Co3Rb2O4 [C2/c] by DFT (r2SCAN) → net spin moment 0.00 μ_B/atom